Calculated properties

With PBEsol on HSE06 geometries, we obtain for a complex of substitutional magnesium and substitutional silicon in diamond (carbon) (charge +1, spin 1/2, about Cs symmetry, nucleus: Si with 3 C at 1.82 Å and 1 Mg at 2.23 Å, part of the defect, 2.38 Å from the atom with the most spin) (remark: probably depends on the cell's size; the isotropic part lacks core polarization) an isotropic ²⁹Si hyperfine coupling a of 16.6 MHz and an axial ²⁹Si hyperfine coupling b (A∥ = a + 2b) of 0.74 MHz. With ωB97M-V/C-PCM//B3LYP-D4, we obtain for the aqueous reaction Si(NH2)3(NHSi(OH)3) + H3PO4 → Si(NH2)4 + Si(OH)3(OP(O)(OH)2) (undissociated molecules at 1 mol/L in pure water, no explicit solvent) (remark: checked against only a few measurements) a Gibbs energy of reaction at 25 °C of -33.3 kJ/mol. Calculations on the band of the symmetric Ge-H stretch of GeH3 bonded to Ge (one mode per cell) at the reacting site after the step Ge2H6(g) → GeH3* + GeH3* (at the two atoms of one dimer (bare Si and bare Ge)) on otherwise H-covered Si(001)-2×1 (2.4 nm² cell) with rev-vdW-DF2 (remark: the product may have lower forms) yield a mean length of the stretching bonds of 1.542 Å. Calculations on an ordered monolayer of the carboxylic acid C5H10O2 (R-COOH → RCOO* + ½ H2, R = butyl) on bare Ni(111) surface (5.5 molecules per nm², 2 per cell) with BEEF-vdW on rev-vdW-DF2 geometries (remark: not checked against measurements) yield a reaction energy per molecule (from the uncoated surface and the gas, negative if favourable) of -0.68 eV and a work function of the uncoated surface of 5.28 eV. Calculations on the etch step *Hf + *OH + HCl(g) → *Hf-Cl + H2O(g) (HCl turning OH into H2O) on amorphous HfO2 surface with an OH density of 6.7 nm⁻² (1.19 nm² cell) with r2SCAN+rVV10 (remark: not checked against measurements; a barrierless path may exist; a higher saddle may lie on the way; a lower path may exist; one patch of a glass that a learned potential made; the saddle covers only a later part of the step) yield an activation barrier (from the start of the path) of 0.02 eV and a transition-state energy (relative to the separated reactants) of -0.56 eV. Calculations on aluminum-site palladium in aluminum nitride (AlN) (net spin 1 μB at charge +2 and 2 μB at charge +1) with HSE06 (remark: such values missed their lab check) yield a relaxation energy (charge +2, from the geometry of charge +1) of 0.54 eV, a Huang Rhys factor (charge +2, from the geometry of charge +1) of 8.4, an effective phonon energy (charge +2, along the +2/+1 configuration coordinate) of 51 meV, a relaxation energy (charge +1, from the geometry of charge +2) of 0.61 eV, a Huang Rhys factor (charge +1, from the geometry of charge +2) of 9.2 and an effective phonon energy (charge +1, along the +2/+1 configuration coordinate) of 54 meV. With HSE06 on r2SCAN geometries, we obtain for a Zn atom (neighbours O at 1.93, 1.93 and 2.08 Å; nearest metal Zn at 2.64 Å; 1.68 Å from the defect) with the most spin in its sphere at an O vacancy with one H 2.3 Å away (charge 0; as H on metal; the missing O was bonded to 1 In and 3 Zn; the metals nearest to the vacant site are Zn at 1.7 Å, Zn at 1.8 Å, Zn at 1.8 Å, In at 2.3 Å and Ga at 3.6 Å) in amorphous indium gallium zinc oxide with an atomic ratio of In:Ga:Zn = 1:1:4 (remark: not checked against measurements; a learned potential made the glass; it may ionize in a larger cell; the isotropic part lacks core polarization; this form is never the stable one in HSE06) an isotropic ⁶⁷Zn hyperfine coupling of 220 MHz, a principal ⁶⁷Zn hyperfine value (smallest in size) of 206 MHz, a principal ⁶⁷Zn hyperfine value (middle in size) of 211 MHz and a principal ⁶⁷Zn hyperfine value (largest in size) of 243 MHz. With DD-RSH-CAM, we obtain for Ag on Ta's site in Ta3N5 (Cmcm) (on the 8f site with 6 N neighbours at a mean 2.09 Å) a distance from the Ag atom to its nearest neighbour, N (charge -4) of 2.04 Å and a displacement of the Ag atom from the lattice site (charge -4) of 0.81 Å. With optB88-vdW//rev-vdW-DF2, we obtain for the reaction CH* → C* + H* on Si/Ti-terminated Ti5Si3(0001) (remark: not checked against measurements; the program warned about an electronic state; an adsorbed atom has sunk below the surface) a reaction energy (each species adsorbed separately) of -3.03 eV. Calculations on CH3CCH2N(CH3)CH3 adsorbed on Al-terminated NiAl(100) with RPBE//rev-vdW-DF2 (remark: the same calculation in rev-vdW-DF2 missed its lab check) yield a formation energy (against CH4(g), NH3(g) and H2(g)) of 4.98 eV. Calculations on Tc on Si's site in beta-Si3N4 (P63/m) (net spin 1 μB at charge -2 and 0 μB at charge -3, in a metastable form at charge -2) with HISS (remark: one charge is never the lowest (negative U)) yield a mass-weighted displacement ΔQ between the charge states (-2/-3) of 1.60 amu^½ Å and a largest displacement of an atom between the charge states (-2/-3) of 0.13 Å. With HSE06, we obtain for an O vacancy with added 2 F near the interface of amorphous HfO2 on amorphous InGaZnO4 (2.0 Å into the amorphous InGaZnO4 from interface 2) (remark: one site in one model; a nearby site is lower; a lower state of another sort isn't counted; a lower structure may be missing; the defect moves or rebonds away from this site; not checked against measurements) a binding energy (positive if bound) relative to 2 separate atoms of interstitial F 5.0 Å into the amorphous InGaZnO4 (Fermi level at the VBM of amorphous InGaZnO4) of 5.15 eV and a binding energy (positive if bound) relative to 2 separate atoms of interstitial F 5.0 Å into the amorphous InGaZnO4 (Fermi level at mid-gap of amorphous InGaZnO4) of 2.53 eV. With rev-vdW-DF2//r2SCAN+rVV10, we obtain for Br/Si0.5Ge0.5(100)-p(2×2) (buckled dimers) at 9.8 Br nm⁻², from the clean surface (1.23 nm² cell) (remark: a rebuilt layer, which a real surface needn't reach; one random arrangement of the alloy; r2SCAN+rVV10 missed its lab check on level shifts) a shift of the vacuum level from the unmodified surface (against the potential deep in the slab) of 0.44 eV. Calculations on W on Si's site in 3C-SiC (F-43m) (charge +1, 1 unpaired electron, no free-carrier scattering) with HSE06 (partly with r2SCAN force constants) + T-matrix and Boltzmann transport (remark: the same calculation in r2SCAN missed its lab check on dopants that give free carriers; the defect's scattering is probably a little low; leaves out scattering by the defect's spin or reorientation; from a small supercell, whose images affect the defect strongly; the force constants are rough) yield a threshold defect concentration (lowering the lattice thermal conductivity at 300 K by 10%) of 1.1e+18 cm⁻³ and a threshold defect concentration (lowering the lattice thermal conductivity at 300 K by 50%) of 2.7e+19 cm⁻³. Calculations on the recoil ejection of Cl from the surface of free-OH-terminated a-SiO2, reconstructed, then dosed with HCl at 0.7 nm⁻² (kick along the outward normal to the Cl atom, which has 1 Cl-Si bond to the surface and lies 0.33 Å below the highest atom, 1.45 nm² cell at 0 K) with r2SCAN molecular dynamics (remark: not checked against measurements; a learned potential made the glass; from the kinematics of one elastic head-on hit from behind, so not a sputtering threshold) yield a minimum He ion energy to give the threshold recoil of 18.0 eV, a minimum Ne ion energy to give the threshold recoil of 7.11 eV, a minimum Ar ion energy to give the threshold recoil of 6.60 eV, a minimum Kr ion energy to give the threshold recoil of 7.87 eV, a minimum Xe ion energy to give the threshold recoil of 9.82 eV and a minimum electron energy to give the threshold recoil of 97.0 keV. Calculations on polar orthorhombic (Pca21) Hf0.5Zr0.5O2 with Y on 6.25% of the cation sites and Ta on 6.25% of the cation sites ((001) film at 0% biaxial strain, one quasi-random Hf14Zr14Y2Ta2O64 cell, uniform polarization reversal through the tetragonal structure) with PBEsol (remark: not checked against measurements) yield a switching barrier of 53.7 meV per formula unit, an energy of the reversed state relative to the start, with the dopants left in place of -4.0 meV per formula unit and a spontaneous polarization (half the charge switched along c) of 53.5 μC/cm². Calculations on InP:Tl (F-43m, [Tl] = 1.2×10²¹ cm⁻³, 6.25% of the In sublattice) (periodic array of neutral dopants, at the undoped r2SCAN+rVV10 lattice, no spin-orbit coupling) with LAK on r2SCAN geometries (remark: the same calculation in HSE06 missed its lab check) yield a calculated change in the band gap on doping (between the host-like band edges) of -0.145 eV. With PBEsol, we obtain for P21/c HfO2 with 6.25% of the cations replaced by Sc and 3.12% by Mo (stress-free, one quasi-random Hf29Sc2MoO64 cell) (remark: not checked against measurements) a calculated band gap (counting any defect levels) of 1.74 eV. Calculations on gallium-site antimony in gallium phosphide (GaP) (in its lowest form at each charge) with DD-r2SCAN (remark: not checked against measurements) yield a relaxation volume (charge 0) of 18.1 Å³, a slope of the formation energy with tensile biaxial strain in the (001) plane (charge 0) of -118 meV/% and a slope of the formation energy with tensile strain under uniaxial stress along [110] (charge 0) of -58 meV/%. With r2SCAN+rVV10, we obtain for the ligand transfer F* + AlCl3 → Cl* + AlFCl2, which hands Cl to a top In atom (originally bonded to 3 O and 3 F) on F-covered bixbyite In2O3(111) with 3.4 F atoms per nm² (1.78 nm² cell) a length of the new Cl-In bond in the product of 2.62 Å. Calculations on Ho-substituted m-phase HfO2 (P21/c) with a Ho cation fraction of 18.8% and a compensating O-vacancy fraction of 4.69% (stress-free, one quasi-random Hf26Ho6O61 cell) with r2SCAN+rVV10 (remark: not checked against measurements) yield a mean optical permittivity of 4.41. With ωB97M(2) with measured sublimation enthalpies and rev-vdW-DF2's formation energy of the solid, we obtain for the reaction 4 Ti(CH3)Cl3(g) + Al(CH3)3(g) → TiAl(s) + 3 TiCl4(g) + 7 CH3(g) (remark: the same calculation in ωB97M-V missed its lab check) a reaction enthalpy at 298 K of 11.08 eV. Calculations on an added Bi atom in a-La2O3 (charge 0, mean over cells' lowest sites) with r2SCAN (remark: a learned potential made the glass) yield a Bader charge of Bi of 0.04 e and a net spin moment of 1 μB. Calculations on a metal with a share of the trapped electrons at interstitial H (charge -1; with two electrons trapped on metals) in amorphous indium-zinc oxide (1:5 In:Zn) with LAK ΔSCF on r2SCAN geometries (remark: not checked against measurements; a learned potential made the glass; most sites may ionize in a larger cell; most sites include a lasting rearrangement of the glass; most sites are probably less stable than at charge +1) yield a scatter (1σ) of the core-level In 3d binding-energy shift (over 14 sites where that is In) of 0.28 eV. With r2SCAN on r2SCAN+rVV10 geometries, we obtain for an I atom (bonded to 3 Cu of the surface; one of 3 alike) of reacted SbI3 (split into Sb (on Cu) and 3 × I (on Cu)) on clean Cu(111) surface (coverage 1.14 per nm²) (remark: other products may be lower) a Bader charge of I (ground state) of -0.30 e, a Bader charge of I (with the core hole, counting its charge) of 0.06 e and an adsorbate's gain of Bader electrons with the core hole (which overstates the charge transfer) of 0.76. Calculations on the reaction Ti(CH3CH(CH3)O)2* → Ti(CH3CH(CH2)O)(CH3CH(CH3)O)* + H* on Si/Ti-terminated C54-TiSi2(131) (axes a < b < c) with harmonic transition-state theory on r2SCAN+rVV10//rev-vdW-DF2 (remark: the same calculation in rev-vdW-DF2 missed its lab check on barriers; the barrier may be too low, as DFT didn't follow the whole path) yield a log10 of the forward rate constant in s⁻¹ (200 °C) of 4.5, a log10 of the forward rate constant in s⁻¹ (300 °C) of 5.8, a log10 of the forward rate constant in s⁻¹ (400 °C) of 6.8 and a log10 of the backward rate constant in s⁻¹ (300 °C, per site at unit coverages) of 8.6. Calculations on the reactant complex of the protolysis reaction MoO2I2 + (CH3)2NNH2 → MoO2(CH3N(CH3)NH)I + HI in the gas phase (singlet) with PBE0-D3(BJ)//ωB97X-D3(BJ) (remark: not checked against measurements) yield an enthalpy at 298 K relative to the separated reactants of -73.5 kJ/mol. Calculations on gaseous NiCl (name: nickel monochloride) with G0W0@ωB97X-D3(BJ)//ωB97X-D3(BJ) (remark: not checked against measurements; an electronic state is unsure) yield a binding energy of occupied level 1 (counted from the highest, with levels of like energy grouped) of 9.0 eV, a binding energy of occupied level 2 (counted from the highest, with levels of like energy grouped) of 9.2 eV, a binding energy of occupied level 3 (counted from the highest, with levels of like energy grouped) of 9.3 eV, a binding energy of occupied level 4 (counted from the highest, with levels of like energy grouped) of 9.7 eV, a binding energy of occupied level 5 (counted from the highest, with levels of like energy grouped) of 9.9 eV and a binding energy of occupied level 6 (counted from the highest, with levels of like energy grouped) of 10.4 eV. With rev-vdW-DF2, we obtain for Ni(C2H5)Cl_ads → Ni(C2H4)Cl_ads + H_ads on aluminum-terminated Ni2Al3(10-11) (remark: this method missed its lab check; the barrier may be too low, as DFT didn't follow the whole path) an activation barrier from the adsorbed reactant of 0.32 eV. Calculations on a complex of tellurium-site chlorine and interstitial hydrogen in cadmium telluride (CdTe) (charge 0, Cs symmetry) with HSE06 at r2SCAN's lattice yield a mean distance from H to 2 Cd neighbours (for the defect's H, 64-site cell, one k-point) of 1.891 Å and a mean distance from Cl to 2 Cd neighbours (for the defect's Cl, 64-site cell, one k-point) of 2.616 Å. Calculations on gaseous ZnEt2(py) (name: diethyl(pyridine)zinc) with G0W0@ωB97X-D3(BJ)//ωB97X-D3(BJ) (remark: not checked against measurements) yield a binding energy of occupied level 8 (counted from the highest, with levels of like energy grouped) of 12.0 eV, a binding energy of occupied level 9 (counted from the highest, with levels of like energy grouped) of 13.5 eV, a binding energy of occupied level 10 (counted from the highest, with levels of like energy grouped) of 13.6 eV, a binding energy of occupied level 11 (counted from the highest, with levels of like energy grouped) of 13.7 eV, a binding energy of occupied level 12 (counted from the highest, with levels of like energy grouped) of 14.1 eV and a binding energy of occupied level 13 (counted from the highest, with levels of like energy grouped) of 14.1 eV. With DD-PBE0 on HSE06 geometries, we obtain for a complex of hafnium-site strontium and hafnium-site tungsten in ordered Hf0.5Zr0.5O2 (Pc, no. 7) (polar orthorhombic phase, Hf and Zr in alternate (001) planes, charge -2, spin 1, about C1 symmetry, nucleus: Hf with 7 O at 2.04 to 2.24 Å, 3.47 Å from the atom with the most spin) a net spin on the atom (in its Voronoi cell) of 0.004 electrons.